First-principles data

Compound  Space group  System  Theory  Remark  Surface energy [J/m²]
Mn<sub>2</sub>B(100)  I4/mcm, #140  10.0 Å film  DFT (PBEsol)  doubtful  4.1